Q: What does PBE give for the (100) facet of ordered Mg0.5Zn0.5O (Cmmm) (7.8 Å thick film)?
A: The work function φ is 5.32 eV.

When ZrSi2 (Cmcm) is measured, the work function is 3.9 eV.
Q: What does PBE give for the (001) surface of ZrSi2 (Cmcm) (9.2 Å film)?
A: The work function φ is 4.30 eV.